{"formula": "tetragonal ThPb₂O₄", "sg": "I4/mmm", "xc": "HSE06", "formation energy [eV/atom]": -2.30}
{"formula": "orthorhombic Ga₃InAsP₃", "sg": "Pmm2", "xc": "HSE06", "formation energy [eV/atom]": -0.44}
{"formula": "rhombohedral manganese(III) oxide (Mn₂O₃)", "sg": "R3̄", "xc": "r2SCAN+U", "formation energy [eV/atom]": -1.99, "experimental value": "Mn2O3 (phase not stated): formation enthalpy -228.4 kcal/mol (single crystal, 298 K)"}
{"formula": "anatase hafnium oxide", "xc": "HSE06", "formation energy [eV/atom]": -3.63, "experimental value": "HfO2 (phase not stated): formation enthalpy -3.965 eV/atom"}
{"formula": "hexagonal NiWP₂", "sg": "P6₃/mmc", "xc": "r2SCAN", "formation energy [eV/atom]": -0.50}
{"formula": "triclinic Na₂CaC₂O₆", "sg": "P1", "xc": "r2SCAN", "formation energy [eV/atom]": -2.10}
{"formula": "orthorhombic RuScLu₂C₄", "sg": "Immm", "xc": "r2SCAN", "formation energy [eV/atom]": -0.51}
{"formula": "tetragonal Al₅Pt₄Si₃", "sg": "I4̄2m", "xc": "r2SCAN", "formation energy [eV/atom]": -0.84}